Calculations on KSr5TaO8 in I4mm with r²SCAN yield a calculated electronic band gap of 2.03 eV.
Calculations on monoclinic Rh₆Ir₄Ge in C2/m with r²SCAN yield a calculated electronic band gap of 0.00 eV.